Computed values

crystal	symmetry	system	method	remark	result
karrooite (magnesium dititanate)	-	+2% (001) biaxial strain	PET-MAD-S 1.6 (machine-learned potential)	-	strain energy Es 9.629 meV atom⁻¹; average in-plane stress (σxx + σyy)/2 (tensile > 0) 6.628 GPa
Nb4VC5	R-3m	-	DFT (PBEsol)	-	V/N 11 Å3/atom
ordered Al0.2Sc0.8N	I4/m	-	PET-OMat-S (machine-learned potential)	-	bulk modulus B 201 GPa
perovskite rubidium manganese trifluoride	-	+2.4% (001) biaxial strain	DFT (PBE)	-	net magnetic moment μ 0.0 Bohr magnetons per atom
InSb	P4/nmm	-	PBE+D3(BJ)	-	direction-averaged ωp 4.010 eV; unscreened plasma energy in the basal plane 4.355 eV; product of resistivity and electron mean free path in the ab plane 22.88 10⁻¹⁶ Ω m²
WMo2	P-3m1	-1% biaxial strain in the (0001) plane	DFT (r2SCAN)	-	V/N 16 Å3/atom
Ag2CO3	C2/m	on the lattice of Na2CO3	DFT (PBEsol)	-	lowest zone-center optical phonon frequency (negative if imaginary) -194.4 1/cm
ordered Sc0.25Al0.75N	Pm-3m	at 8 gigapascals	PW91	without LO-TO splitting	highest phonon wavenumber at q = 0 (without LO–TO splitting) 727 1/cm